Computed values

V4SiSe8 (F-43m) / MS2 / net magnetization 0.6 Bohr magnetons per atom
IrGa2 intermetallic (Fm-3m) / PET-MAD-S 1.6 (machine-learned potential) / B0 140 GPa